| Formula | System | Functional | Remark | Thermodynamic threshold energy at 0 K [eV] |
|---|---|---|---|---|
| gas-phase dissociative electron attachment e⁻ + SnCl2(PMe3) → SnCl(PMe3)⁻ (as loosely held pieces) + Cl | - | ωB97M-V//ωB97X-D3(BJ) | not checked against measurements; a ground state's spin is unsure | 3.38 |
| gas-phase dissociative electron attachment e⁻ + Zn(acac)2 → Zn(acac)⁻ + acac | acac: acetylacetonato | ωB97M-V//ωB97X-D3(BJ) | not checked against measurements | 2.90 |
| the gas-phase dissociative electron attachment e⁻ + Sc(vinyl)Cl2 → ScCl2⁻ + C2H3 | - | PBE0-D3(BJ)//ωB97X-D3(BJ) | not checked against measurements | 2.02 |
| the gas-phase dissociative electron attachment e⁻ + IrCp(CO)(PH3) → Ir(CO)(PH3) + Cp⁻ | - | PBE0-D3(BJ)//ωB97X-D3(BJ) | not checked against measurements | 2.16 |
| the gas-phase dissociative electron attachment e⁻ + iPrOH → (CH3)2COH + H⁻ | parent molecule: isopropanol | r2SCAN-D4//ωB97X-D3(BJ) | not checked against measurements | 3.01 |
| the gas-phase dissociative electron attachment e⁻ + MgCp2 → MgCp + Cp⁻ | - | B2GP-PLYP-D3(BJ)//ωB97X-D3(BJ) | not checked against measurements | 1.64 |
| gas-phase EI fragmentation pathway ReO2(OH) + e⁻ → ReO(OH) + O⁺ + 2e⁻ | - | B2GP-PLYP-D3(BJ)//ωB97X-D3(BJ) | not checked against measurements | 20.82 |
| gas-phase EI fragmentation pathway SeO2(OH) + e⁻ → SeO(OH) + O⁺ + 2e⁻ | - | ωB97M-V//ωB97X-D3(BJ) | not checked against measurements | 16.22 |
| the gas-phase dissociative electron attachment e⁻ + MoSCl2 → MoSCl + Cl⁻ | - | r2SCAN-D4//ωB97X-D3(BJ) | not checked against measurements | 0.65 |
| gas-phase dissociative ionization e⁻ + InCpCl2 → InCl2⁺ + Cp + 2 e⁻ | - | PBE0-D3(BJ)//ωB97X-D3(BJ) | not checked against measurements | 10.27 |
| reaction BF3(g) + e⁻ → BF2(g) + F⁻(g) | - | ωB97M-V//ωB97X-D3(BJ) | not checked against measurements | 4.00 |
| gas-phase ion-pair formation e⁻ + SiCl3(OtBu) → SiCl3⁻ + OtBu⁺ (rearranged) + e⁻ | - | r2SCAN-D4//ωB97X-D3(BJ) | not checked against measurements | 7.99 |